Simulation summary

trigonal Ba1 La4 O15 Ti4 (P3c1, trigonal) / a calculation of effective masses (r2SCAN on HSE06's structure, without spin-orbit coupling) (remark: or more) / electron mass in the heaviest direction 50 mₑ